Calculated properties

When Rh2ZnAl (#225) is calculated with r²SCAN (remark: metallic, and in good metals electrons carry most of the heat), the electronic thermal conductivity by Wiedemann Franz at 300 K is 230 W/(m K), the bulk over shear modulus is 1.96, the longitudinal sound speed is 6.11 km/s, the transverse sound speed is 3.36 km/s, the mean sound speed is 3.75 km/s, the Debye temperature is 472 K and the minimum lattice thermal conductivity is 1.3 W/(m K).